Calculated properties

a bilayer of α-In2Se3-type Al2Te3 (fourfold side up) on α-In2Se3-type Al2Te3 (fourfold side down) in AbBcA CaBbC stacking, sites lettered from the bottom, anions in capitals
functional: optB86b-vdW
remark: not checked against measurements; sensitive to the choice of valence shells
energy relative to AbBcA BcAaB stacking: 17.09 meV per unit cell
interlayer spacing between the facing atomic planes: 3.442 Å